Compound & Symmetry & Method & Average QTAIM atomic volume of Sc [Å^3] & Average QTAIM atomic volume of Ag [Å^3] & Average QTAIM atomic volume of Zn [Å^3] \\
\hline
Ag₃ScZn₂ & P6₃/mmc & r²SCAN & 11.7 & 19.8 & 16.0 \\